{"compound": "chalcopyrite copper aluminum ditelluride", "system": "biaxially strained by -2.4% in the (001) plane, cell otherwise fixed", "method": "r²SCAN", "softest optical mode frequency at q = 0 (negative if unstable) [cm⁻¹]": 57.61}
{"compound": "LaPdP", "space_group": "F-43m", "method": "AM05", "softest optical mode frequency at q = 0 (negative if unstable) [cm⁻¹]": 117.2}